{"formula": "P63/mmc Pr(0001) on Pnma SnS(100)", "xc": "r2SCAN+rVV10", "remark": "this method failed a lab check: work of separation", "work of separation W_sep [J m⁻²]": 1.39}
{"formula": "F-43m BeTe(110) on an I-42d ZnSnP2(110) substrate", "xc": "r2SCAN+rVV10 with dielectric-dependent hybrid r2SCAN band edges", "remark": "not checked against measurements", "valence band offset Ev(BeTe) − Ev(ZnSnP2) [eV]": -0.01, "conduction band offset Ec(BeTe) − Ec(ZnSnP2) [eV]": 0.93}